Q: What does r2SCAN give for a regular C-C bond with added H near the interface of SiO2 on the polar faces of 4H-SiC (model 4) (1.1 Å into the 4H-SiC from interface 1, the Si face, (0001), of 4H-SiC against SiO2) (remark: one site in one model; the same calculation in HSE06 missed its lab check)?
A: The (0/-1) charge transition level above the VBM of 4H-SiC is 1.91 eV.